Simulation summary

When a sheet of NbW3Te8 is calculated with DFT-r2SCAN (remark: doubtful: the cell and its end members may not have kept one structure), the ΔE_mix vs. isostructural 2D WTe2 and 2D NbTe2 is 5.413 meV per atom.